- Zr3Se4Te2 (#156): optPBE-vdW computed E_g 0.00 eV
- Ba3Sc4O9 (#148): DFT-HSE06 computed E_g 4.99 eV
- HgCd3S2Te2 (#156): optB88-vdW computed E_g 0.00 eV
- TaS2 (tantalum disulfide) (#164), on the lattice of TaSe2: HSE06+D3(BJ) computed E_g 0.00 eV
- Sc2S3 (scandium(III) sulfide) (#167), +0.8% biaxial strain in the (11-20) plane: RS-DDH computed E_g 2.57 eV; vs experiment: unstrained Sc2S3 (Fddd): band gap 2.78 eV
- Li2CdSiSe2Te2 (Fmm2): PBEsol+SOC computed E_g 0.81 eV
- Ba4CaTe5 (I4/mmm), +0.8% biaxial strain in the (110) plane: DFT-HSE06 computed E_g 2.26 eV
- NaScRuH6 (F-43m): DFT-PBEsol computed E_g 2.44 eV
- InPO4 (indium phosphate) (#65), +1.8% shear strain between [010] and [100]: DFT (LDA) computed E_g 1.25 eV; vs experiment: unstrained InPO4 (orthorhombic, Cmcm): band gap 4.5 eV
- dehydroxylated pyrophyllite (Al2Si4O11) (#2), +1.5% uniaxial strain along [010]: HSE06+D3(BJ) computed E_g 6.16 eV
- MgY2Au (#123): DFT-HSE06 computed E_g 0.00 eV
- Si7Sn (#121): DFT (LDA) computed E_g 0.36 eV
- Cu2HgSnSeTe3 (Cm): DFT-HSE06 (remark: doubtful) computed E_g 0.36 eV
- In2Ga2AlSb5 (#44): evGW0@r²SCAN computed E_g 0.97 eV
- In2Al2P3As (#115), on the lattice of In2Ga2P3As: HSE12s computed E_g 1.88 eV
- ZrRhNiCu (#47): HSEsol computed E_g 0.00 eV
- AuTeH (#2): HSE06+D3(BJ) computed E_g 0.00 eV
- CaZn2As2 (P-3m1): DFT-HSE06 computed E_g 1.33 eV
- Ta2Nb2Co4SiGe3 (#121): WC computed E_g 1.14 eV
- ZnTaPt2 (Pmm2): DFT (LDA) computed E_g 0.00 eV
- Cu2AlBSe4 (I-4), +1.5% uniaxial strain along [001]: DFT (LDA) computed E_g 1.24 eV
- zinc-blende CdSe (F-43m), +3% uniaxial strain along [111], other dimensions held: DFT-HSE06 computed E_g 1.38 eV; vs experiment: unstrained CdSe (zincblende, F-43m): band gap 1.7 eV (300 K)
- Cs2CaH2F2 (#139), at 4 GPa: PBE0+SOC computed E_g 5.30 eV
- RbNaCdSnS4 (I-4): MS0 computed E_g 2.53 eV